Computed values

Within RPBE, the monoclinic Cd2InBi5 (010) surface [Cm] is found to have a surface energy per unit area of 0.16 J/m². Within r²SCAN+rVV10, the rhombohedral NaNdS2 (0001) surface [R-3m] is found to have a surface energy per unit area of 0.61 J/m². the hexagonal Ti2GeN (10-12) surface [P63/mmc] was studied in r²SCAN, where its surface energy per unit area equals 1.84 J/m². Within r²SCAN+rVV10, the tetragonal CaLa2SnN (100) surface [P4/mmm] is found to have a surface energy per unit area of 0.90 J/m².